Calculated properties

* elementary step Ti(CH₃)₂(ads) + H(ads) → Ti(CH₃)(ads) + CH₄(ads) on the Al-terminated (110) surface of Al₃Ti: harmonic transition-state theory on RPBE//rev-vdW-DF2 (remark: the saddle is only one stage's, and another may be higher; a lower minimum lies just before the saddle; DFT didn't follow the whole path) lg(k_f/s⁻¹) at 200 °C, site-normalised, unit coverages 7.3, lg(k_f/s⁻¹) at 300 °C, site-normalised, unit coverages 8.5, lg(k_f/s⁻¹) at 400 °C, site-normalised, unit coverages 9.3
* gaseous GeF4(OH2), name: aquatetrafluorogermanium: ωB97M-V//ωB97X-D3(BJ) O 2p character of the orbital vacated on vertical ionization 58 %, F 2p character of the orbital vacated on vertical ionization 41 %, root-mean-square radius of the orbital emptied on vertical ionisation 1.7 angstrom
* quartz (silica) (P3₂21), F replacing O complexed with a F interstitial, charge 0, atom: Si with 1 F at 1.59 Å and 3 O at 1.60 Å, 1.6 Å from the defect: r2SCAN ΔSCF (remark: such values missed their lab check; the frozen core may make Si's shifts 10 to 20% too large) E_B(Si 2p) − E_B(Si 2p, perfect crystal) 0.39 eV, initial-state component of the silicon 2p XPS chemical shift, referenced to the defect-free host 0.27 eV, core-hole screening component of the silicon 2p XPS chemical shift vs. the defect-free crystal 0.12 eV
* loss of one H atom from adsorbed CHNH₂ to the surface, forming CNH₂* and H*, on Si-terminated TaSi₂(10-12): harmonic transition-state theory on RPBE//rev-vdW-DF2 (remark: the surface itself rearranges) log10 k_fwd (s⁻¹) at 200 °C 4.4, log10 k_fwd (s⁻¹) at 300 °C 6.0, log10 k_fwd (s⁻¹) at 400 °C 7.1, lg(k_rev/s⁻¹) at 300 °C, site-normalised, unit coverages 5.4
* gaseous AgO, name: silver monoxide: binary-encounter-Bethe (BEB) theory on Hartree-Fock orbitals with an ωB97M-V threshold (remark: not checked against measurements; Hartree-Fock's electronic state may differ from DFT's) total ionisation cross section σ_ion for 10 eV electrons 0.0631 Å², total ionisation cross section σ_ion for 12 eV electrons 0.323 Å², total ionisation cross section σ_ion for 15 eV electrons 0.848 Å², total ionisation cross section σ_ion for 20 eV electrons 2.21 Å², total ionisation cross section σ_ion for 30 eV electrons 4.13 Å², total ionisation cross section σ_ion for 50 eV electrons 5.88 Å²
* bare Cu(111), (cyclopentadienyl)tris(dimethylamido)hafnium adsorbed on a full inhibitor layer of acetic acid (bound by AcOH → C2H3O2* + ½ H2; 6.7 per nm²), less one molecule per cell,, 1.48 nm² cell: transition-state theory on optB88-vdW//r2SCAN+rVV10 (remark: not checked against measurements; with estimated vibrations) E_a(molecular desorption, 250 °C) in the Arrhenius rate law 0.75 eV, lg(k_des/s⁻¹), molecular desorption, T = 150 °C 10.1, lg(k_des/s⁻¹), molecular desorption, T = 250 °C 11.9, lg(k_des/s⁻¹), molecular desorption, T = 350 °C 13.0
* clean Ge(100)-p(2×2) with buckled dimers vs. amorphous Al₂O₃ with 7.2 OH/nm², initial uptake of SiH2Cl2 with no inhibitor, partial pressure of the precursor: 10 Pa: transition-state theory on HSE06-D3(BJ)//r2SCAN+rVV10 (no better than guessing on published processes) (remark: r2SCAN+rVV10 missed its lab check on sticking probabilities; first steps on ideal surfaces, not a film's selectivity; one patch of a glass that a learned potential made; the limits are for a further step that takes 1 s or no time; the slab has a lower form; this approach missed its lab check on selectivity; uptake on Al2O3 may be too high) lower limit of log₁₀[r_uptake(bare Ge)/r_uptake(Al₂O₃)] at 400 °C -3.8, lower limit of log₁₀[r_uptake(bare Ge)/r_uptake(Al₂O₃)] at 500 °C -5.1, lower limit of log₁₀[r_uptake(bare Ge)/r_uptake(Al₂O₃)] at 600 °C -6.2, upper limit of log10 selectivity (ratio of uptake rates) for bare Ge over Al₂O₃ at 400 °C -2.1, upper limit of log10 selectivity (ratio of uptake rates) for bare Ge over Al₂O₃ at 500 °C -2.3, upper limit of log10 selectivity (ratio of uptake rates) for bare Ge over Al₂O₃ at 600 °C -2.4
* β-Si3N4(0001) with 6.0 NH2 and 6.0 NH per nm², C atom (bonded to 2 H, O and C; one of 4 alike) of intact adsorbed Hf(OEt)4, coverage 0.67 per nm²: HSE06 ΔSCF on r2SCAN+rVV10 geometries (remark: its lab check passed, but had no case like this) C 1s core-electron binding energy (CEBE) from the adsorbate-free substrate's vacuum level on a scale anchored to one measured line 290.42 eV